Simulation summary

Compound; Symmetry; System; Method; Remark; Result
Te2 Y1; P4/nmm; structure optimized with r2SCAN; r2SCAN + SOC; without dispersion, so weakly bound layers or chains may lie too far apart; "Sharvin conductance per unit area through the (001) plane 0.0102 ×10¹⁵ S/m²; Sharvin conductance per unit area through the (100) plane 0.358 ×10¹⁵ S/m²; Sharvin conductance per unit area through the (110) plane 0.296 ×10¹⁵ S/m²; Sharvin conductance per unit area through the (101) plane 0.320 ×10¹⁵ S/m²; Sharvin conductance per unit area through the (111) plane 0.279 ×10¹⁵ S/m²"
As1 Cu3 S4; P-43m; structure optimized with r2SCAN; DFT (PBEsol); -; "Sharvin conductance per unit area through the (001) plane 0.217 ×10¹⁵ S/m²; Sharvin conductance per unit area through the (110) plane 0.219 ×10¹⁵ S/m²; Sharvin conductance per unit area through the (111) plane 0.215 ×10¹⁵ S/m²"
CaCu2Ge2; I4/mmm; r2SCAN structure; DFT (r2SCAN); -; "Sharvin conductance per unit area through the (001) plane 0.691 ×10¹⁵ S/m²; Sharvin conductance per unit area through the (100) plane 0.541 ×10¹⁵ S/m²; Sharvin conductance per unit area through the (110) plane 0.541 ×10¹⁵ S/m²; Sharvin conductance per unit area through the (101) plane 0.573 ×10¹⁵ S/m²; Sharvin conductance per unit area through the (111) plane 0.556 ×10¹⁵ S/m²"
Nb3Be2; P4/mbm; -; r2SCAN + SOC; not checked against measurements; "Sharvin conductance per unit area through the (001) plane 0.890 ×10¹⁵ S/m²; Sharvin conductance per unit area through the (100) plane 0.733 ×10¹⁵ S/m²; Sharvin conductance per unit area through the (110) plane 0.679 ×10¹⁵ S/m²; Sharvin conductance per unit area through the (101) plane 0.875 ×10¹⁵ S/m²; Sharvin conductance per unit area through the (111) plane 0.852 ×10¹⁵ S/m²; ballistic conductance per area, mean over all planes 0.789 ×10¹⁵ S/m²"
C54 TiGe2; Fddd; with a the shortest axis and c the longest; DFT (r2SCAN); not checked against measurements; "Sharvin conductance per unit area through the (111) plane 0.539 ×10¹⁵ S/m²; ballistic conductance per area, mean over all planes 0.527 ×10¹⁵ S/m²"
D011 Al3Ni; -; -; DFT (PBEsol); not checked against measurements; "Sharvin conductance per unit area through the (111) plane 0.501 ×10¹⁵ S/m²; ballistic conductance per area, mean over all planes 0.506 ×10¹⁵ S/m²"
NiAs-type PtPb; -; -; TASK; not checked against measurements; "Sharvin conductance per unit area through the (0001) plane 0.619 ×10¹⁵ S/m²; Sharvin conductance per unit area through the (10-10) plane 0.801 ×10¹⁵ S/m²; Sharvin conductance per unit area through the (11-20) plane 0.798 ×10¹⁵ S/m²; Sharvin conductance per unit area through the (10-11) plane 0.740 ×10¹⁵ S/m²; ballistic conductance per area, mean over all planes 0.735 ×10¹⁵ S/m²"
Ir3Ge7-type molybdenum antimonide; -; structure optimized with r2SCAN; DFT (PBEsol); -; "Sharvin conductance per unit area through the (001) plane 0.317 ×10¹⁵ S/m²; Sharvin conductance per unit area through the (110) plane 0.329 ×10¹⁵ S/m²; Sharvin conductance per unit area through the (111) plane 0.333 ×10¹⁵ S/m²"
L12 TaIr3; Pm-3m; -; DFT (r2SCAN); not checked against measurements; "Sharvin conductance per unit area through the (001) plane 0.560 ×10¹⁵ S/m²; Sharvin conductance per unit area through the (110) plane 0.531 ×10¹⁵ S/m²; Sharvin conductance per unit area through the (111) plane 0.542 ×10¹⁵ S/m²; ballistic conductance per area, mean over all planes 0.545 ×10¹⁵ S/m²"
NiZnSb; F-43m; -; r2SCAN + SOC; not checked against measurements; "Sharvin conductance per unit area through the (001) plane 0.739 ×10¹⁵ S/m²; Sharvin conductance per unit area through the (110) plane 0.730 ×10¹⁵ S/m²; Sharvin conductance per unit area through the (111) plane 0.775 ×10¹⁵ S/m²; ballistic conductance per area, mean over all planes 0.749 ×10¹⁵ S/m²"
LuNiAl4; Cmcm; r2SCAN structure, axes a < c < b; hybrid DFT (HSE06); -; "Sharvin conductance per unit area through the (001) plane 0.495 ×10¹⁵ S/m²; Sharvin conductance per unit area through the (100) plane 0.556 ×10¹⁵ S/m²; Sharvin conductance per unit area through the (010) plane 0.290 ×10¹⁵ S/m²; Sharvin conductance per unit area through the (110) plane 0.543 ×10¹⁵ S/m²; Sharvin conductance per unit area through the (101) plane 0.549 ×10¹⁵ S/m²; Sharvin conductance per unit area through the (011) plane 0.464 ×10¹⁵ S/m²"
Al6 Ru1; Cmcm; relaxed using the r2SCAN functional, b the shortest axis and c the longest; DFT (PBEsol); -; "Sharvin conductance per unit area through the (001) plane 0.328 ×10¹⁵ S/m²; Sharvin conductance per unit area through the (100) plane 0.168 ×10¹⁵ S/m²; Sharvin conductance per unit area through the (010) plane 0.384 ×10¹⁵ S/m²; Sharvin conductance per unit area through the (110) plane 0.313 ×10¹⁵ S/m²; Sharvin conductance per unit area through the (101) plane 0.260 ×10¹⁵ S/m²; Sharvin conductance per unit area through the (011) plane 0.378 ×10¹⁵ S/m²"
Cu2 Sc1 Si2; I4/mmm; -; hybrid DFT (HSE06); not checked against measurements; "Sharvin conductance per unit area through the (001) plane 0.385 ×10¹⁵ S/m²; Sharvin conductance per unit area through the (100) plane 0.416 ×10¹⁵ S/m²; Sharvin conductance per unit area through the (110) plane 0.403 ×10¹⁵ S/m²; Sharvin conductance per unit area through the (101) plane 0.414 ×10¹⁵ S/m²; Sharvin conductance per unit area through the (111) plane 0.401 ×10¹⁵ S/m²; ballistic conductance per area, mean over all planes 0.407 ×10¹⁵ S/m²"
B7 W1 Y3; Cmcm; r²SCAN geometry, a < c < b setting; DFT (PBEsol); -; "Sharvin conductance per unit area through the (001) plane 0.102 ×10¹⁵ S/m²; Sharvin conductance per unit area through the (100) plane 0.125 ×10¹⁵ S/m²; Sharvin conductance per unit area through the (010) plane 0.100 ×10¹⁵ S/m²; Sharvin conductance per unit area through the (110) plane 0.125 ×10¹⁵ S/m²; Sharvin conductance per unit area through the (101) plane 0.125 ×10¹⁵ S/m²; Sharvin conductance per unit area through the (011) plane 0.103 ×10¹⁵ S/m²"
MgAgSb; F-43m; r2SCAN structure; hybrid DFT (HSE06); without dispersion, so weakly bound layers or chains may lie too far apart; "Sharvin conductance per unit area through the (001) plane 0.139 ×10¹⁵ S/m²; Sharvin conductance per unit area through the (110) plane 0.143 ×10¹⁵ S/m²; Sharvin conductance per unit area through the (111) plane 0.144 ×10¹⁵ S/m²"
Hg2 Sr1; Imma; r2SCAN-optimized geometry with lattice parameters a < b < c; DFT (r2SCAN); -; Sharvin conductance per unit area through the (111) plane 0.420 ×10¹⁵ S/m²